Computed values

compound & space group & case & theory & remark & computed direct band gap [eV] \\
\hline
HfSnC$_{2}$O$_{8}$ & I$\bar{4}$m2, #119 & 1.5 GPa & PW91 & - & 3.345 \\
TiSnSe$_{4}$ & P3m1, #156 & 1.5 GPa & PBE0 & doubtful: the step to a band edge, which was taken from another method's bands, may not hold here & 1.454 \\
InGa$_{2}$N$_{3}$ & Cm, #8 & under biaxial strain of +2% in the (100) plane & PBE0@PBE & - & 1.924 \\
Al$_{4}$P$_{3}$As & P$\bar{4}$m2, #115 & - & DFT-r2SCAN & - & 1.831 \\